First-principles data

Calculations on N$_\text{C}$ in C (No. 227) (ground-state configuration in each charge state) with DD-r2SCAN yield a trace of the relaxation volume tensor for q = -1, E$_{F}$ at the VBM of 2.4 Å^3, a trace of the relaxation volume tensor for q = -1, E$_{F}$ at the CBM of 1.5 Å^3, a dE_f/dε_∥ ((001) biaxial strain, tension positive, charge state -1, E$_{F}$ = E$_{VBM}$) of -125 meV/%, a strain sensitivity of the defect formation energy under [110] uniaxial tensile stress, signed minimum over orientations (q = -1, Fermi level at VBM) of -180 meV/% and a max. dE_f/dε over orientations (uniaxial stress ∥ [110], tensile ε > 0, q = -1, E$_{F}$ = E$_{VBM}$) of 56 meV/%.
With DFT-HSE06, we obtain for Pt$_\text{i}$ in alpha-quartz SiO$_{2}$ (most stable configuration on the diffusion path) (remark: a rival form or path lies close; not checked against measurements) a relaxation volume in charge state 0 of 25.6 Å^3.
With DFT-HSE06, we obtain for interstitial Mg in HfZrO4 (Pc) (an ordered alloy, in the lowest form on its migration path) (remark: a rival form or path lies close; not checked against measurements) a trace of the relaxation volume tensor for q = +2, E$_{F}$ at the VBM of 16.3 Å^3 and a trace of the relaxation volume tensor for q = +2, E$_{F}$ at the CBM of 19.8 Å^3.
With DD-r2SCAN, we obtain for a vacancy of Hf in HfSiO4 (I41/amd) (in its lowest form at each charge) (remark: a doubtful state; not checked against measurements) a trace of the relaxation volume tensor for q = -4, E$_{F}$ at the VBM of 12.9 Å^3, a trace of the relaxation volume tensor for q = -4, E$_{F}$ at the CBM of -2.7 Å^3, a dE_f/dε_∥ ((001) biaxial strain, tension positive, charge state -4, E$_{F}$ = E$_{VBM}$) of -185 meV/% and a strain derivative of the defect formation energy under uniaxial tension along [100], charge state -4, Fermi level at the VBM of -88 meV/%.
With DFT-PBEsol, we obtain for Cu$_\text{Pt}$ in PtSi (No. 62) (remark: the crystal distorts easily, so it may depend on the cell) a point-defect relaxation volume from a 192-site supercell calculation of -2.8 Å^3, a minimum interatomic distance between the defect atom and Si of 2.39 Å, a Cu defect-atom offset from the site center, Δr of 0.09 Å and a QTAIM charge of the Cu defect atom of -0.02 e.
With RPBE, we obtain for O$_\text{i}$ in Pt (No. 225) (most stable configuration on the diffusion path) (remark: the same calculation in PBEsol missed its lab check) a relaxation volume of 13.3 Å^3.
With DFT-r2SCAN, we obtain for Cd on Si's site in zinc-blende SiGe (F-43m) (an ordered alloy, in its lowest form at each charge) (remark: the spin is unsure; not checked against measurements) a relaxation volume in charge state 0 of 11.4 Å^3, a slope of the defect formation energy versus biaxial strain in the (001) plane (tensile positive) for charge state 0 of -78 meV/%, a minimum ∂E$_{form}$/∂ε over orientations, uniaxial tension along [110] with lateral relaxation, charge state 0 of -64 meV/% and a strain sensitivity of the defect formation energy under [110] uniaxial tensile stress, signed maximum over orientations (q = 0) of -11 meV/%.
With DFT-r2SCAN, we obtain for O on As's site next to a vacancy of Ga in zinc-blende GaAs (F-43m) (in its lowest form at each charge) a trace of the relaxation volume tensor for q = -2, E$_{F}$ at the VBM of -31.1 Å^3, a trace of the relaxation volume tensor for q = -2, E$_{F}$ at the CBM of -66.6 Å^3, a dE_f/dε_∥ ((001) biaxial strain, tension positive, charge state -2, E$_{F}$ = E$_{VBM}$) of 161 meV/%, a strain sensitivity of the defect formation energy under [110] uniaxial tensile stress, signed minimum over orientations (q = -2, Fermi level at VBM) of 51 meV/% and a max. dE_f/dε over orientations (uniaxial stress ∥ [110], tensile ε > 0, q = -2, E$_{F}$ = E$_{VBM}$) of 107 meV/%.
Calculations on a nearest-neighbor C$_\text{N}$–H$_\text{i}$ pair in wurtzite AlN (No. 186) (ground-state configuration in each charge state) with DFT-HSE06 (remark: not checked against measurements) yield a relaxation volume in charge state 0 of 4.8 Å^3, a slope of the defect formation energy versus biaxial strain in the (001) plane (tensile positive) for charge state 0 of -76 meV/%, a minimum ∂E$_{form}$/∂ε over orientations, uniaxial tension along [100] with lateral relaxation, charge state 0 of -57 meV/% and a strain sensitivity of the defect formation energy under [100] uniaxial tensile stress, signed maximum over orientations (q = 0) of -12 meV/%.
Calculations on a nearest-neighbor Si$_\text{In}$–V$_\text{Ga}$ pair in CuAu-I ordered InGaAs$_{2}$ (chemically ordered alloy, most stable configuration at every charge state) with DFT-r2SCAN (remark: not checked against measurements) yield a trace of the relaxation volume tensor for q = -2, E$_{F}$ at the VBM of -29.1 Å^3, a trace of the relaxation volume tensor for q = -2, E$_{F}$ at the CBM of -59.8 Å^3, a dE_f/dε_∥ ((001) biaxial strain, tension positive, charge state -2, E$_{F}$ = E$_{VBM}$) of 150 meV/%, a min ∂E$_{form}$/∂ε for uniaxial stress along tetragonal [100], tension positive, minimum taken over orientations, charge state q = -2, ε$_{F}$ = VBM of 73 meV/% and a strain coefficient of the formation energy (tension positive) for uniaxial loading along [100] of the tetragonal cell with free lateral relaxation, most positive over orientations, charge -2, Fermi level at E$_{V}$ of 75 meV/%.
With DFT-HSE06, we obtain for P on Si's site next to a vacancy of Si in 4H-SiC (P63mc) (in the lowest form on its migration path) (remark: a rival form or path lies close; not checked against measurements) a trace of the relaxation volume tensor for q = +1, E$_{F}$ at the VBM of -9.8 Å^3 and a trace of the relaxation volume tensor for q = +1, E$_{F}$ at the CBM of -9.5 Å^3.
Calculations on Sc on Ta's site in theta-TaN (P-6m2) with DFT-PBEsol (remark: not checked against measurements) yield a relaxation volume of 0.8 Å^3, a biaxial strain coefficient of the formation energy, (001) plane, tensile strain positive of -68 meV/% and a strain derivative of the defect formation energy under uniaxial tension along [100] of -24 meV/%.
Calculations on H$_\text{i}$ in ZrSi$_{2}$ (No. 63) with DFT-r2SCAN yield a point-defect relaxation volume from a 216-site supercell calculation of 3.1 Å^3, a minimum interatomic distance between the defect atom and Si of 1.65 Å and a QTAIM charge of the H defect atom of -0.69 e.
Calculations on a nearest-neighbor In$_\text{Si}$–N$_\text{Si}$ pair in diamond cubic Si (ground-state configuration in each charge state) with DFT-HSE06 yield a relaxation volume in charge state 0 of -14.0 Å^3, a slope of the defect formation energy versus biaxial strain in the (001) plane (tensile positive) for charge state 0 of 108 meV/%, a minimum ∂E$_{form}$/∂ε over orientations, uniaxial tension along [110] with lateral relaxation, charge state 0 of 39 meV/% and a strain sensitivity of the defect formation energy under [110] uniaxial tensile stress, signed maximum over orientations (q = 0) of 62 meV/%.
Calculations on Sn$_\text{Si}$ in beta-Si$_{3}$N$_{4}$ (ground-state configuration in each charge state) with DFT-HSE06 (remark: not checked against measurements) yield a relaxation volume in charge state 0 of 11.5 Å^3, a slope of the defect formation energy versus biaxial strain in the (001) plane (tensile positive) for charge state 0 of -272 meV/%, a minimum ∂E$_{form}$/∂ε over orientations, uniaxial tension along [100] with lateral relaxation, charge state 0 of -99 meV/% and a strain sensitivity of the defect formation energy under [100] uniaxial tensile stress, signed maximum over orientations (q = 0) of -60 meV/%.
Calculations on P$_\text{O}$ in rock-salt MgO (ground-state configuration in each charge state) with DFT-HSE06 (remark: not checked against measurements) yield a trace of the relaxation volume tensor for q = -1, E$_{F}$ at the VBM of 24.8 Å^3, a trace of the relaxation volume tensor for q = -1, E$_{F}$ at the CBM of 14.5 Å^3, a dE_f/dε_∥ ((001) biaxial strain, tension positive, charge state -1, E$_{F}$ = E$_{VBM}$) of -352 meV/% and a strain derivative of the defect formation energy under uniaxial tension along [110], charge state -1, Fermi level at the VBM of -168 meV/%.
Calculations on a nearest-neighbor C$_\text{O}$–V$_\text{O}$ pair in polar orthorhombic HfO$_{2}$ (No. 29) (most stable configuration on the diffusion path) with DFT-HSE06 (remark: a rival form or path lies close; not checked against measurements) yield a trace of the relaxation volume tensor for q = -2, E$_{F}$ at the VBM of 5.8 Å^3 and a trace of the relaxation volume tensor for q = -2, E$_{F}$ at the CBM of 3.0 Å^3.
With DFT-r2SCAN, we obtain for O trapped at a vacancy in W (Pm-3n) (the lowest of the inequivalent W sites, O next to 4 W) (remark: rough, from a coarse k-mesh) a relaxation volume of -2.9 Å^3.
Calculations on one F atom captured by the Al monovacancy in Mo$_{3}$Al (No. 223) (fluorine with 5 Mo in its first coordination shell) with DFT-r2SCAN (remark: rough, from a coarse k-mesh) yield a relaxation volume of -0.4 Å^3.
With DD-r2SCAN, we obtain for K$_\text{Ga}$ in β-Ga$_{2}$O$_{3}$ (No. 12) (ground-state configuration in each charge state) (remark: not checked against measurements) a trace of the relaxation volume tensor for q = -2, E$_{F}$ at the VBM of 17.6 Å^3, a trace of the relaxation volume tensor for q = -2, E$_{F}$ at the CBM of 3.3 Å^3, a dE_f/dε_∥ ((001) biaxial strain, tension positive, charge state -2, E$_{F}$ = E$_{VBM}$) of -359 meV/% and a strain derivative of the defect formation energy under uniaxial tension along [100], charge state -2, Fermi level at the VBM of -64 meV/%.
Calculations on Re$_\text{Al}$ in RuAl (No. 221) with DFT-r2SCAN yield a point-defect relaxation volume from a 216-site supercell calculation of 2.4 Å^3, a minimum interatomic distance between the defect atom and Ru of 2.58 Å and a QTAIM charge of the Re defect atom of 0.28 e.
Calculations on W$_\text{Nb}$ in Nb (No. 229) with DFT-r2SCAN yield a point-defect relaxation volume from a 216-site supercell calculation of -2.7 Å^3, a minimum interatomic distance between the defect atom and Nb of 2.82 Å and a QTAIM charge of the W defect atom of -1.02 e.
Calculations on one H atom captured by the Ru monovacancy in RuTi (No. 221) (H with 1 Ru and 4 Ti neighbors) with DFT-r2SCAN (remark: rough, from a coarse k-mesh) yield a relaxation volume of -1.6 Å^3.
Calculations on Li$_\text{i}$ in diamond-cubic Ge (most stable configuration on the diffusion path) with DFT-PBEsol (remark: the same calculation in r2SCAN missed its lab check) yield a trace of the relaxation volume tensor for q = +1, E$_{F}$ at the VBM of 9.0 Å^3 and a trace of the relaxation volume tensor for q = +1, E$_{F}$ at the CBM of 16.0 Å^3.